Calculated properties

At the r2SCAN on r2SCAN+rVV10 geometries level, reacted acetylacetone (enol) (turned into C6H11O2 (with CH3 from the slab, on Si)) on α-cristobalite SiO2(101) with OSiMe3 and OH coverages of 2.4 and 2.4 nm⁻² (coverage = 0.61/nm2) (remark: one of several forms of this termination; other products may be lower) shows an adsorbate-induced VL shift vs. the surface before adsorption of -0.10 eV.
According to r2SCAN on r2SCAN+rVV10 geometries, the adsorbed product of the step Si-H* + Hf(NEtMe)4 → Si-Hf(NEtMe)3* + HNEtMe on Si(111), with one H on each top Si atom (coverage 0.87 per nm²) (remark: the product may have lower forms) has an adsorbate-induced VL shift vs. the surface before adsorption of -1.04 eV.
According to r2SCAN on r2SCAN+rVV10 geometries, the adsorbed product of the step O-H* + (O)2Hf(NMe2)2* → (O)3Hf(NMe2)* + HNMe2 (earlier: Hf(NMe2)4 binds at O-H and loses NMe2 as HNMe2, then the grafted group loses NMe2 as HNMe2 to another O-H) on HfO2(-111) (monoclinic, hydroxylated, 2.3 terminal OH nm⁻² + 2.3 bridging OH nm⁻²) (coverage = 0.76/nm2) (remark: the product may have lower forms) has an adsorbate-induced VL shift vs. the surface before adsorption of -0.22 eV.
According to r2SCAN on r2SCAN+rVV10 geometries, intact adsorbed SiF2 on amorphous Al2O3 with 7.2 OH per nm² (coverage 0.90 per nm²) (remark: one small patch, and a learned potential made the glass; the surface is metastable, as it has a lower form; a bond of the surface opens) has an adsorbate-induced VL shift vs. the surface before adsorption of 0.24 eV.